Calculated properties

a-InGaZnO$_{4}$ obtained at a quenching rate of 270 K ps⁻¹, In atom (with a share of the trapped electrons; neighbours O at 2.12, 2.17, 2.24 and 2.29 Å; nearest metal Zn at 2.60 Å; 1.85 Å from the defect) at an O vacancy (charge 0; the missing O was bonded to 2 In, 1 Ga and 1 Zn; nearest metals Zn at 1.8 Å, In at 1.9 Å, In at 2.7 Å, Ga at 3.3 Å and Ga at 3.5 Å) / HSE06 on r2SCAN geometries (remark: such values missed their lab check, which had only other elements; a learned potential made the glass; includes a lasting rearrangement of the glass) / quadrupole coupling constant C_Q of ¹¹⁵In -377 MHz / EFG asymmetry parameter η 0.48
Pt$_{3}$O$_{4}$ (platinum(II,IV) oxide) [Pm-3n, no. 223], structure optimized with r2SCAN / HSE06 + Boltzmann transport with a constant mean free path (remark: the same calculation in r2SCAN missed its lab check) / apparent carrier density 1/(e·abs(⟨R$_{H}$⟩)) at 295 K 6.39 ×10²² cm⁻³ / Hall mobility per nm of mean free path at 295 K 0.545 cm²/Vs